{"compound": "In₃Sn", "space_group": "Cmmm, No. 65", "system": "-0.75% (010) biaxial strain", "method": "r2SCAN", "remark": "doubtful", "E_strain [meV atom⁻¹]": 0.866}
{"compound": "zinc blende ZnS", "experiment": "band gap 3.6 eV (sphalerite)", "method": "r2SCAN", "calculated direct band gap [eV]": 2.802}